Simulation summary

| formula | space group | system | functional | remark | result |
|---|---|---|---|---|---|
| AlPS4 | C2/m | two-dimensional (2D) nanosheet, 2L | r²SCAN+D4 | - | directionally averaged hole effective mass (harmonic mean) 1.073 m_0 |
| In4P2AsSb | Cm | - | SCAN | doubtful: the k-points may have missed a band edge, or a crossing of bands | calculated E_gap (HOMO-LUMO) 0.067 eV |
| PtNi2Cu3 | Cm | - | HSE | doubtful: a missing or small moment may come from starting with too little spin, or none | electronic density of states near the Fermi level (within about 0.2 eV) 0.441 states/eV per atom |
| IrCo2Ni | P-6m2 | (11-20) surface, 5.2 Å film | LDA | doubtful: it includes the strain energy of another functional's geometry | surface energy σ 3.4 J m-2 |